## monoclinic Na3Tb2ScTe6 (#12)
r2SCAN+rVV10 results
volume: 30 Å³ per atom

## orthorhombic FrKSb3 (#69)
r2SCAN+rVV10 results
real dielectric function ε_1(633 nm): 7.2
imaginary relative permittivity (2nk) at 633 nm: 3.5

## orthorhombic C12H12HoNaO12 (#20)
r2SCAN+rVV10 results
volume: 10 Å³ per atom

## monoclinic Ni8Si2P (#12)
r2SCAN results
average Ni Bader charge: -0.10 e
average Si Bader charge: 0.54 e
average P Bader charge: -0.30 e

## monoclinic Rh4Sn3P (#6)
r2SCAN results
zz component of the P electric-field-gradient tensor in its principal axis system: -3.42 ×10²¹ V/m²
EFG asymmetry parameter η at the P site: 0.86

## KLiSn2Cl6 (P1)
r2SCAN+rVV10 shifted to the HSE06 gap results
direct absorption edge (α = 1 μm⁻¹): 4.19 eV
calculated energy difference ΔE (absorption onset minus band gap): 0.22 eV
direct absorption edge (α = 10 μm⁻¹): 4.57 eV
direct-transition absorption coefficient α(589 nm): 0.00 per μm
ideal solar cell efficiency η (thickness L = 0.5 μm, direct absorption): 0.0 %

## Sr2Ir3Ga9 (C2/c)
r2SCAN results
d_NN(Ir–Ga): 2.58 Å
closest Ga–Ga contact distance: 2.67 Å
d_NN(Sr–Ga): 3.12 Å

## trigonal CaPaTaS6 (#163)
r2SCAN+rVV10 shifted to the HSE06 gap results
ordinary refractive index at 589 nm: 3.34
refractive index n_c at 589 nm: 3.10

## orthorhombic Ba2Pt5Au5 (#47)
r2SCAN results
Fermi-level DOS including spin-orbit effects: 0.45 per eV per atom

## Ag2ZnSiTe4 (I-42m)
r2SCAN+rVV10 results
shear modulus: 15.9 GPa
Young's modulus of elasticity: 43.2 GPa
negative ratio of transverse to axial strain: 0.36
ρ: 5.78 g/cc
inverse volume compressibility: 50.1 GPa
Ranganathan–Ostoja-Starzewski anisotropy index: 0.70

## triclinic C11H15NO3 (#2)
r2SCAN+rVV10 results
N 2p electron count per atom (filled states): 3.5
occupied N 2p band center relative to the valence band maximum: -5.83 eV

## orthorhombic YAg2Sb2 (#63)
r2SCAN results
D(E_F): 0.28 per eV per atom